First-principles data

| Crystal | Symmetry | System | Method | Remark | Result | experiment |
|---|---|---|---|---|---|---|
| TlAlCl2F4 | C2/m | - | TASK | - | mean electron mass 1.26 electron masses | - |
| W$_6$AlTa | P4/mmm | - | DFT-PBEsol | doubtful | density of states within about 0.2 eV of the Fermi level 0.731 states/eV per atom | - |
| wurtzite gallium nitride | - | (11$\bar{2}$0) plane strained biaxially by +1% | DD-r2SCANH | - | computed smallest direct gap 3.502 eV | unstrained GaN (wurtzite, P63mc): band gap = 3.44 eV (300 K) |
| MoCrNb | Imma | - | DFT (LDA) | - | density of states within about 0.4 eV of the Fermi level 1.143 states/eV per atom; energy of mixing from NbCr2 and NbMo2 in the Fd-3m structure 32.10 meV/atom | - |
| SnCuHf | P$\bar{6}$m2 | - | SevenNet-l3i5 (machine-learned potential) | - | energy of formation -0.24 eV per atom | - |
| AlSiTe$_3$ | C2/m | - | r2SCAN+rVV10 | without LO-TO splitting | top optical phonon 503 cm⁻¹ | - |
| hexagonal indium nitride | - | -0.8% uniaxial deformation along [11$\bar{2}$0] | DFT-r2SCAN | - | mean transverse strain 0.253 % | - |
| AlIrTaLi | F$\bar{4}$3m | (001) plane strained biaxially by +3% | DFT-r2SCAN | - | lowest optical phonon at the zone centre (negative if imaginary) 153.8 cm⁻¹; mean electronic relative permittivity 19.07; long-wavelength refractive index (mean over directions) 4.367 | - |